## CuMnO2 (P-1)
AM05 results
magnetization M: 0.00 Bohr magnetons per atom

## Fr₂PdF₅ (P4/mmm, No. 123)
r²SCAN results
unit-cell parameter a: 6.543 Å
lattice parameter c: 4.327 Å
crystallographic density Dx: 5.804 g/cm3
average distance from each atom to its closest neighbor: 2.296 Å